Computed values

At the r²SCAN+rVV10 level, the nickel disilicide (111) (Fm-3m)/rubidium hexachlorostannate (110) (Fm-3m) interface (remark: this method failed a lab check: work of separation) shows a work of separation W<sub>sep</sub> of 0.52 J/m². According to r²SCAN+rVV10, the hafnium oxide (100) (Pca2<sub>1</sub>)/magnesium dititanate (110) (Cmcm) interface has a work of separation W<sub>sep</sub> of 1.58 J/m², a shortest interatomic distance across the interface of 1.88 Å and an interface dipole potential of 1.13 eV. At the r²SCAN+rVV10 level, the rubidium calcium fluoride (100) (Pm-3m)/lithium chloride (100) (Fm-3m) interface shows a work of separation W<sub>sep</sub> of 0.40 J/m², a shortest interatomic distance across the interface of 1.84 Å and an interface dipole potential of -1.99 eV. At the r²SCAN+rVV10 level, a nickel (001)/disilicon dinitride oxide (010) stack (remark: this method failed its lab check) shows a work of separation W<sub>sep</sub> of 2.62 J/m², a min(W<sub>sep</sub>, 2γ_metal) of 2.62 J/m² and a wetting angle θ of 96 degrees. At the r²SCAN+rVV10 level, the lanthanum chromite (110) (Pnma)/iron diselenide (001) (Pnnm) interface shows a work of separation W<sub>sep</sub> of 1.54 J/m², a shortest interatomic distance across the interface of 1.94 Å and an interface dipole potential of -1.07 eV. At the r²SCAN+rVV10 level, two-layer TaTe<sub>2</sub> (remark: this method failed a lab check: work of separation) shows an ideal work of separation of 0.451 J/m². According to r²SCAN+rVV10, the hafnium digermanide (010) (Cmcm)/La<sub>2</sub>TiO<sub>5</sub> (001) (Pnma) interface (remark: this method failed a lab check: work of separation) has a work of separation W<sub>sep</sub> of 2.36 J/m². According to r²SCAN+rVV10, the scandium monosulfide (100) (Fm-3m)/sodium fluoride (100) (Fm-3m) interface (remark: this method failed a lab check: work of separation) has a work of separation W<sub>sep</sub> of 0.27 J/m².